Simulation summary

r2SCAN with the gap of HSE06, with independent particles gives AgHg2GaS4 (I-42m) a n_max at 1550 nm of 2.72.